Calculated properties

r2SCAN predicts that MoW2Al6 [#21] has a reflectance R at λ = 589 nm of 48.52 %, an index of refraction at 589 nm of 2.311, an index of refraction at 193 nm of 2.277 and an imaginary refractive index (193 nm) of 3.093. LAK gives PbCd3S3Se [#160] a calculated Eg^dir of 1.582 eV. MACE-MPA-0 (machine-learned potential) predicts that T′-La2CuO4 (+1.6% (100) biaxial strain, out-of-plane dimension fixed) has a ΔE vs. the undeformed cell of 5.947 meV/atom and a mean in-plane stress (negative in compression) of 3.894 GPa. PET-OMat-S (machine-learned potential) gives Sr2AgBi [#221] a bulk modulus B0 of 29 GPa.